formula; symmetry; system; theory; remark; result
W(110) slab with a CN adsorbate layer; -; 1.14 nm² cell; RPBE//rev-vdW-DF2; -; "mean formation energy per adsorbate (6.1 per nm², against CH4(g), NH3(g) and H2(g)) 1.31 eV; mean formation energy per adsorbate (7.0 per nm², against CH4(g), NH3(g) and H2(g)) 1.37 eV"
the gas-phase dissociation CHFBrI → CHBrI + F; -; -; B2GP-PLYP-D3(BJ)//ωB97X-D3(BJ); not checked against measurements; bond dissociation energy at 0 K 4.43 eV
S substituting for Al at the Σ3 (111)[1-10] symmetric tilt grain boundary in CsCl-type IrAl; -; one solute atom per 0.62 nm²; r2SCAN; "not checked against measurements; the fracture surfaces are metastable"; "Rice-Wang change in the work of separation per solute atom (negative if embrittling) (solute left where the cleavage finds it) -2.32 eV; change in the work of separation per area (solute left where the cleavage finds it) -0.60 J/m²; free-surface segregation energy from a substitutional site in bulk IrAl (negative if bound) (solute left where the cleavage finds it) -4.54 eV"
GaInO4Zn; R3m; Sc_Zn defect, ordered model, charge +1, no free-carrier scattering, 1e20 defects/cm³; PBEsol (partly with r2SCAN force constants) + T-matrix and Boltzmann transport; "the same calculation in r2SCAN missed its lab check on dopants that give free carriers; the real, disordered material conducts heat much less well"; "mean phonon-defect scattering rate from the mass change alone (0.5 THz) 0.00054 ns⁻¹; mean phonon-defect scattering rate from the mass change alone (1 THz) 0.0091 ns⁻¹; mean phonon-defect scattering rate from the mass change alone (1.5 THz) 0.049 ns⁻¹; mean phonon-defect scattering rate from the mass change alone (2 THz) 0.21 ns⁻¹; mean phonon-defect scattering rate from the mass change alone (3 THz) 3.2 ns⁻¹; mean phonon-defect scattering rate from the mass change alone (4 THz) 9.0 ns⁻¹"
hydroxylated beta-Ga2O3 (010) surface with 5.8 terminal and 5.8 bridging OH groups per square nanometre; -; reaction O-H* + MoO2Cl2 → O-MoO2Cl* + HCl (first ligand exchange), 1.37 nm² cell; HSE06-D3(BJ)//r2SCAN+rVV10; "r2SCAN+rVV10 missed its lab check on barriers; a higher saddle may lie on the way"; "activation barrier (from the adsorbed state) 1.06 eV; transition-state energy (relative to the separated reactants) -0.69 eV; reverse barrier (from the adsorbed products) 0.67 eV"
rutile TiO2 with 1 Pb_Ti and 1 V_O per 8-f.u. cell; -; lowest arrangement found, stress-free, space group Cm, the ideal rutile cell's axes a ≤ b; PBEsol; "not checked against measurements; the rutile cell is partly reconstructed; the cell is polar, so this may be a frozen ferroelectric's response; undoped rutile TiO2 comes out much too soft; includes local shifts around the defects"; ionic polarization from formal charges 25.3 μC/cm²
H2O adsorbed on bare monoclinic ZrO2(001); -; coverage 0.93 per nm², intact; r2SCAN+rVV10; "the surface is metastable, as it has a lower form; at best metastable, as a reacted form is lower in r2SCAN+rVV10"; "deformation energy of the surface 0.21 eV; deformation energy of the adsorbate 0.09 eV; interaction energy of the deformed adsorbate and surface -1.84 eV; nonlocal dispersion term of the adsorption energy -0.16 eV; zero-point energy change on adsorption 0.10 eV; highest harmonic wavenumber of the adsorbate 3753 cm-1"
freestanding (101)-oriented rutile GeO2 (P42/mnm) film 7 cation layers thick; -; bare; r2SCAN+rVV10; "not checked against measurements; the k-mesh can miss a band edge"; "ionisation energy (mean of both faces) 7.75 eV; electron affinity (mean of both faces) 5.50 eV; computed band gap (counting any surface states) 2.25 eV"
gas-phase dissociation PMe2(SMe) → PMe(SMe) + CH3; -; -; r2SCAN-D4//ωB97X-D3(BJ); not checked against measurements; bond dissociation energy at 0 K 2.59 eV
SiH2(NHtBu)2 adsorbed on bare Si(100), with buckled dimers (p(2×2)); -; coverage 0.42 per nm², intact; HSE06-D3//r2SCAN+rVV10; "the same calculation in r2SCAN+rVV10 missed its lab check; at best metastable, as a reacted form is lower in r2SCAN+rVV10"; adsorption energy (negative if bound) -2.19 eV
In-Ga-Zn oxide (amorphous, 2:1:1 metal atomic ratio); -; "hydroxyl's O at interstitial H (charge -1; with two electrons trapped on metals)"; r2SCAN ΔSCF; "a learned potential made the glass; most sites may ionize in a larger cell; some sites aren't minima in HSE06; most sites include a lasting rearrangement of the glass; most sites are probably less stable than at charge +1"; scatter (1σ) of the core-level O 1s binding-energy shift (over 27 sites) 0.58 eV
AlMe2Cl adsorbed on Mo(110), with half a layer of O in threefold hollows (2×1); -; coverage 0.89 per nm², reacted: split into AlCH3Cl (on Mo and O) and CH3 (on Mo), 1 Al-C bond opened; vdW-DF2; "not checked against measurements; counts from the monomer, though the vapour can be largely dimers; other products may be lower"; reactive adsorption energy from the gas (negative if exothermic) -1.83 eV